Simulation summary

Within r2SCAN+rVV10, P21/c HfO2(11-1) on P2/c GdTaO4(11-1) is found to have a separation work of 2.40 J/m^2, a d_min (film–substrate) of 1.90 Å and an interface dipole Δ of 0.278 eV.